Computed values

crystal; case; method; central atom–ligand distance d(Be–Cl) [Å]; Cl–Be–Cl valence angle [deg]
gaseous BeCl2; name: beryllium dichloride; ωB97X-D3(BJ); 1.803; 180